Simulation summary

* Mo3Si (space group Pm-3n), interstitial Cu: r2SCAN meta-GGA partial charge on copper from Bader analysis -0.87 e, Cu site moment, m(Cu) 0 Bohr magnetons, V_rel 18.3 Å³, closest Cu-Si contact 2.05 Å, closest Cu-Mo contact 2.25 Å
* Be-doped polar orthorhombic HfO2 (Pca2₁) with Be on 3.12% of cation sites and charge-compensating vacancies on 1.56% of O sites, clamped to the polar phase's (111) plane at 0% biaxial strain, in its own lowest orientation, one quasi-random Hf31BeO63 cell: DFT-LDA (remark: not checked against measurements) relative energy with respect to the ferroelectric Pca2_1 film 0.0 meV per formula unit
* TaN(111)/t-Hf0.5Zr0.5O2(100)/TaN(111) capacitor (P42/nmc film, Ta-terminated electrodes) under short-circuit boundary conditions, 8 cation planes thick, ordered alloy, clamped to the polar phase's lattice, pseudocubic indices, fourfold axis in the plane along the polar phase's long axis, rock-salt TaN strained to fit the film, abrupt single-domain model: PBEsol on r²SCAN+rVV10 geometries (remark: not checked against measurements; some inner layers became distorted; an electrode reconstructed; an electrode reconstructed in the reference capacitor) energy relative to the same capacitor with the film in the polar phase 18 meV per formula unit
* NbCl5 adsorbed on Si-terminated NbSi2(10-12) precovered with 13.7 Si per nm², 1.53 nm² cell: rev-vdW-DF2 (remark: this method missed its lab check on clean surfaces; a ligand has nearly left the adsorbed molecule; the layer has a lower arrangement that the search missed) E_ad (negative = bound) -1.51 eV
* NiSi(010) surface step CH3C(CH2)NCH2(ad) → CH3C(CH2)NCH(ad) + H(ad) (Ni/Si-terminated, cell edges b < a < c): harmonic transition-state theory on rev-vdW-DF2 (remark: this method missed its lab check on barriers) log10(k_f/s⁻¹) at 200 °C -1.2, log10(k_f/s⁻¹) at 300 °C 1.3, log10(k_f/s⁻¹) at 400 °C 3.1, 300 °C reverse rate constant per site at unit coverages, log10(k/s⁻¹) 5.5, reactive sticking coefficient at 300 °C (log10) 0.0
* insertion Pt(CH3)2(CO)2(g) + SiCl2(g) → Pt(SiCl2CH3)(CH3)(CO)2(g): transition-state theory with Eckart tunneling on PBE0-D3(BJ)//ωB97X-D3(BJ) (remark: the same calculation in ωB97M-V missed its lab check on rates; overstated, as the saddle lies below the reactants; may be far slower at low pressure) base-10 logarithm of the limiting high-pressure rate constant k_∞ in cm³ molecule⁻¹ s⁻¹ at 100 °C -11.9, base-10 logarithm of the limiting high-pressure rate constant k_∞ in cm³ molecule⁻¹ s⁻¹ at 200 °C -12.7, base-10 logarithm of the limiting high-pressure rate constant k_∞ in cm³ molecule⁻¹ s⁻¹ at 300 °C -13.1, base-10 logarithm of the limiting high-pressure rate constant k_∞ in cm³ molecule⁻¹ s⁻¹ at 400 °C -13.4
* Ge(111), with one H on each top Ge atom, etch step (*Ge)GeBr3 + HF(g) + H2O(g) → *GeH + GeBr3F(g) + H2O(g) (HF breaking the last Ge-Ge back bond, with H2O as the proton's relay), 1.25 nm² cell: transition-state theory on HSE06-D3(BJ)//r²SCAN+rVV10 with a ωB97M-V cluster correction (remark: r2SCAN+rVV10 missed its lab check on barriers; a lower path may exist) log10 of the forward rate constant (s⁻¹) at 25 °C, starting from the adsorbed reactant -35.7, log10 of the forward rate constant (s⁻¹) at 250 °C, starting from the adsorbed reactant -15.5, log10 of the forward rate constant (s⁻¹) at 600 °C, starting from the adsorbed reactant -4.7
* Y-Mo co-doped m-ZrO2 (P21/c), 6.25 cat% Y and 3.12 cat% Mo, stress-free, one quasi-random Zr29Y2MoO64 cell: GGA-PBEsol (remark: not checked against measurements) computed energy band gap (counting any defect levels) 1.86 eV
* β-phase Si3N4(0001) with 6.0 OH and 6.0 NH per nm² and 0.7 HF per nm² adsorbed on it, removal of one surface atom as NH3(g), 1.50 nm² cell: r²SCAN+rVV10 (remark: not checked against measurements; an upper bound; the starting surface has a lower form) E_removal (easiest site found, any ligands from the surface) 4.93 eV
* OH adsorbed on Mo(321) precovered with 3.6 N(CH3)2 per nm², 1.11 nm² cell: RPBE//rev-vdW-DF2 (remark: the same calculation in rev-vdW-DF2 missed its lab check on clean surfaces) energy of formation from H2O(g) and H2(g) -0.88 eV, ΔΔE_ads vs. clean surface (positive = weaker binding) 0.57 eV
* β-Ga2O3 (C2/m) with Ta on 4.17% of the Ga sites (1.6×10²¹ cm⁻³), periodic array of neutral dopants, site beside 6 O, at the undoped r2SCAN lattice, site symmetry m, no spin-orbit coupling: LAK on r²SCAN geometries (remark: not checked against measurements) ΔE_VBM (doped minus undoped, host cores aligned) -0.078 eV, spectral weight P_Km(k) of the valence band edge state 94 %, Ta-projected weight of the valence-band edge 0.0 %, VB edge exchange splitting (minority spin minus majority spin) 0.001 eV, doping-induced conduction band edge shift (aligned at the host cores) -0.022 eV, spectral weight P_Km(k) of the conduction band edge state 56 %
* atomic Ta on a single HfS2 sheet (1T polytype, isolated adatom): transition-state theory on rev-vdW-DF2 with r²SCAN+rVV10's prefactor (remark: the same calculation in r2SCAN+rVV10 missed its lab check on barriers) adatom hop rate per path along the easy diffusion direction at 25 °C 0.00021 s⁻¹, adatom hop rate per path along the easy diffusion direction at 100 °C 0.40 s⁻¹, adatom hop rate per path along the easy diffusion direction at 250 °C 2100 s⁻¹, adatom hop rate per path along the easy diffusion direction at 400 °C 250000 s⁻¹